DFT results

We ran HSE06 ΔSCF on r2SCAN+rVV10 geometries on a Hf atom (in C4H12HfN2; bonded to 2 N, and to 3 O of the surface) of the adsorbed product of the step O-H* + O-Hf(NMe2)3* → (O)2Hf(NMe2)2* + HNMe2 (earlier: Hf(NMe2)4 binds at O-H and loses NMe2 as HNMe2) on hydroxylated m-HfO2(001) slab with 7.6 bridge-bonded OH per nm² of surface (adsorbed at an areal density of 0.95/nm²) (remark: not checked against measurements; the product may have lower forms; less sure for a transition metal in a compound) and found that its Hf 4f7/2 core-level shift referenced to Hf bound to 4 N in gaseous TDMAH is 0.69 eV.

When a Hf atom (in C7H12HfNO; bonded to O, N and 5 C, and to 3 O of the surface) of the adsorbed product of the step O-Hf(C5H5)(NMe2)2* + H2O → O-Hf(C5H5)(NMe2)(OH)* + HNMe2 (earlier: HfCp(NMe2)3 binds at O-H and loses NMe2 as HNMe2) on hydroxylated hexagonal La2O3(0001), with 10.0 OH per nm² (coverage 0.83 per nm²) is calculated with PBEsol ΔSCF on r2SCAN+rVV10 geometries (remark: not checked against measurements; one of several forms of this termination; the surface is metastable, as it has a lower form; the product may have lower forms; a little less sure, as it converged slowly; less sure for a transition metal in a compound), the Hf 4f7/2 XPS chemical shift relative to hafnium bonded to 3 N and 5 C in gaseous cyclopentadienyl tris(dimethylamino)hafnium is -0.75 eV.

We ran PBEsol ΔSCF on r2SCAN+rVV10 geometries on a Hf atom (in a molecule with no bond to the surface; bonded to 4 N) of intact adsorbed Hf(NEtMe)4 on β-Si3N4(0001) (6.0 NH2/nm², 6.0 NH/nm²) (adsorbed at an areal density of 0.67/nm²) (remark: not checked against measurements; less sure for a transition metal in a compound) and found that its ΔEB(Hf 4f7/2) relative to Hf with 4 N nearest neighbors in gas-phase Hf(NEtMe)4 is -0.50 eV.

When a Hf atom (bonded to 4 I, and to Ge of the surface) of intact adsorbed HfI4 on bare Ge(100), with buckled dimers (p(2×2)) (coverage 0.78 per nm²) is calculated with HSE06 ΔSCF on r2SCAN+rVV10 geometries (remark: not checked against measurements; less sure, as electrons probably drifted into a level that the hole pulls down; less sure for a transition metal in a compound), the EB(Hf 4f7/2) − EB(Hf 4f7/2 of Hf bonded to 4 I in gas-phase HfI4) is -1.82 eV.